diamond cubic Si (Fd-3m), Au on Si's site next to interstitial H, charge -1, spin 1/2, about C1 symmetry, nucleus: Au with 1 H at 1.62 Å and 4 Si at 2.39 to 2.45 Å, part of the defect, 2.45 Å from the atom with the most spin | hybrid DFT (HSE06) (remark: transition-metal guests' couplings missed their lab check; the orbital term is left out, and may be large) | principal ¹⁹⁷Au hyperfine value (smallest in size) 11.7 MHz | principal ¹⁹⁷Au hyperfine value (middle in size) -41.9 MHz | principal ¹⁹⁷Au hyperfine value (largest in size) -49.6 MHz | core-polarization part of the isotropic ¹⁹⁷Au hyperfine coupling -3.98 MHz